Calculated properties

Task: estimate the SevenNet-l3i5 (machine-learned potential) result for Hg4MgSeTe5Zn (Cm).
Answer: isotropic aggregate VS 1.400 km s⁻¹ and Debye temperature ΘD from the average sound velocity 144.2 K

Task: estimate the HSE03 result for NbZn2 (I4/mmm).
Answer: isotropic aggregate VS 2.875 km s⁻¹ and Debye temperature ΘD from the average sound velocity 382.6 K

Q: What does PET-OMat-S (machine-learned potential) give for CuRh3Sc2Si4 (C222)?
A: The isotropic aggregate VS is 3.106 km s⁻¹ and the Debye temperature ΘD from the average sound velocity is 415.9 K.

Task: estimate the PBEsol result for Fe5S4 (I4/m).
Answer: isotropic aggregate VS 3.446 km s⁻¹ and Debye temperature ΘD from the average sound velocity 500.2 K

Task: estimate the PBEsol result for Br3ClKPdRb (Pm).
Answer: isotropic aggregate VS 1.389 km s⁻¹ and Debye temperature ΘD from the average sound velocity 142.6 K

Task: estimate the PBEsol result for B3PAsSb (P3m1).
Answer: isotropic aggregate VS 4.770 km s⁻¹ and Debye temperature ΘD from the average sound velocity 644.1 K

Task: estimate the PBEsol result for Si4GeSn3 (P2).
Answer: isotropic aggregate VS 2.937 km s⁻¹ and Debye temperature ΘD from the average sound velocity 330.8 K

Task: estimate the HSE06 result for AgMgPdPt (Pmmm).
Answer: isotropic aggregate VS 2.103 km s⁻¹ and Debye temperature ΘD from the average sound velocity 279.4 K

Q: What does r2SCAN give for HgP2 (Pna21)?
A: The isotropic aggregate VS is 2.292 km s⁻¹ and the Debye temperature ΘD from the average sound velocity is 267.0 K.

Q: What does PET-OMat-S (machine-learned potential) give for MoTa10W (P-1)?
A: The isotropic aggregate VS is 1.603 km s⁻¹ and the Debye temperature ΘD from the average sound velocity is 206.7 K.

Q: What does PBEsol give for Cu4S6SiSn (Cm)?
A: The isotropic aggregate VS is 2.684 km s⁻¹ and the Debye temperature ΘD from the average sound velocity is 340.2 K.

Task: estimate the PET-MAD-S 1.6 (machine-learned potential) result for AlGaGe2Nb3Ta5 (P1).
Answer: isotropic aggregate VS 2.881 km s⁻¹ and Debye temperature ΘD from the average sound velocity 372.2 K

Q: What does PBEsol give for FH2K3 (Immm)?
A: The isotropic aggregate VS is 2.666 km s⁻¹ and the Debye temperature ΘD from the average sound velocity is 320.4 K.

Q: What does SevenNet-l3i5+D3(BJ) (machine-learned potential) give for AlGaHgSSeTe2 (P1)?
A: The isotropic aggregate VS is 1.652 km s⁻¹ and the Debye temperature ΘD from the average sound velocity is 181.2 K.

Task: estimate the PBEsol result for MgSSeTe2Zn3 (Pm).
Answer: isotropic aggregate VS 2.143 km s⁻¹ and Debye temperature ΘD from the average sound velocity 243.6 K

Q: What does PET-MAD-S 1.6 (machine-learned potential) give for F6InMgTlZn (F-43m)?
A: The isotropic aggregate VS is 2.354 km s⁻¹ and the Debye temperature ΘD from the average sound velocity is 327.3 K.